First-principles data

According to DFT-PBE, Mo₂TaN₃ in No. 155 (remark: doubtful: it includes the strain energy of another functional's geometry) has an energy of mixing ΔE_mix (reference states: MoN and TaN, both in space group P6̄m2) of -2.457 meV atom⁻¹.